DFT results

Crystal, Symmetry, System, experiment, Theory, Remark, Surface energy γ [J/m2]
C54-TiSi2, -, "(010) face, film thickness 10.2 Å", -, BLYP, doubtful: it includes the strain energy of another functional's geometry, 1.25
In2AlP2As, Cm, "(010) surface, 10.3 Å film", -, DFT-LDA, doubtful: it includes the strain energy of another functional's geometry, 0.80
Ta3CN2, #38, "(010) face, film thickness 9.2 Å", -, DFT (PBE), -, 3.05
hcp Fe, P63/mmc, "(0001) surface, 7.6 Å film", Fe (phase not stated): mean surface energy = 1.95 J/m² (crystal-vapour), DFT (PBE), doubtful, 2.90
ordered RuP0.5As0.5, #31, "(010) face, film thickness 11.2 Å", -, DFT (PBEsol), -, 2.11
BAlAsBi, #160, "(11-20) face, film thickness 7.9 Å", -, PET-MAD-S 1.6 (machine-learned potential), -, 0.75
In2GaAs3, #44, "(100) face, film thickness 4.2 Å", -, MACE-MPA-0 (machine-learned potential), -, 0.41
NiCu, #187, "(11-20) face, film thickness 4.9 Å", -, optB88-vdW, doubtful: it includes the strain energy of another functional's geometry, 2.53
CoAg, #187, "(11-20) face, film thickness 6.7 Å", -, MACE-MPA-0 (machine-learned potential), -, 0.86
PtNiCuAl3, #99, "(110) face, film thickness 6.3 Å", -, r2SCAN meta-GGA, -, 1.27
ordered In0.4Ga0.6P, #44, "(100) face, film thickness 8.0 Å", -, WC, doubtful: it includes the strain energy of another functional's geometry, 0.79
WMo2, Cmmm, "(010) surface, 13.2 Å film", -, PET-OMAD-S (machine-learned potential), -, 3.25
VSb2, I4/mcm, "(101) surface, 6.3 Å film", -, r2SCAN meta-GGA, doubtful: it includes the strain energy of another functional's geometry, 0.58
AlB2-type ThAl2, -, "(11-20) face, film thickness 8.8 Å", -, DFT (PBEsol), -, 1.59
Sr4Bi2O, I4/mmm, "(100) surface, 5.1 Å film", -, DFT (PBE), -, 0.54
InGaBP3, #156, "(11-20) face, film thickness 5.6 Å", -, PET-OMat-S (machine-learned potential), -, 0.41
cubic GeTe, -, "(100) face, film thickness 6.0 Å", -, PBE+rVV10L, doubtful: it includes the strain energy of another functional's geometry, 0.26
rock-salt CsI, -, "(001) face, film thickness 7.6 Å", -, DFT-LDA, -, 0.14
B3AlP2As2, #8, "(010) face, film thickness 3.4 Å", -, DFT (PBE), doubtful: it includes the strain energy of another functional's geometry, 0.60
γ-SnF2, P41212, "(001) surface, 10.3 Å film", -, DFT (PBE), doubtful: it includes the strain energy of another functional's geometry, 0.16
CoB, #62, "(001) face, film thickness 7.8 Å", -, DFT-LDA, doubtful: it includes the strain energy of another functional's geometry, 3.80
rutile-type SiO2, -, "(100) face, film thickness 4.2 Å", SiO2 (phase not stated): mean surface energy = 0.3 J/m², DFT (PBEsol), -, 1.25
MgHg2Te3, #119, "(100) face, film thickness 6.9 Å", -, DFT (PBE), doubtful: it includes the strain energy of another functional's geometry, 0.19
rock-salt LaSb, Fm-3m, "(001) surface, 12.9 Å film", -, MACE-MPA-0 (machine-learned potential), -, 0.48
wurtzite AlN, P63mc, "(10-10) surface, 13.5 Å film", -, DFT (PBE), doubtful: it includes the strain energy of another functional's geometry, 2.29
PdSi, #129, "(001) face, film thickness 15.1 Å", -, PW91, doubtful: it includes the strain energy of another functional's geometry, 0.89
ordered PbS0.5Se0.5, #129, "(100) face, film thickness 8.6 Å", -, TPSS, doubtful: it includes the strain energy of another functional's geometry, 0.26
ordered Cd0.5Zn0.5Se, #156, "(11-20) face, film thickness 8.4 Å", -, PET-OMAD-S (machine-learned potential), -, 0.28
CoNiSi2, #26, "(010) face, film thickness 5.8 Å", -, r2SCAN meta-GGA, doubtful: it includes the strain energy of another functional's geometry, 3.22
TiNiGe2, #31, "(100) face, film thickness 7.7 Å", -, r2SCAN meta-GGA, -, 1.20
ordered Zr0.5Ti0.5Si, #31, "(010) face, film thickness 20.3 Å", -, DFT (PBE), -, 2.41
MnP-type NiSi, -, "(001) face, film thickness 14.0 Å", -, PET-OMat-S (machine-learned potential), -, 1.81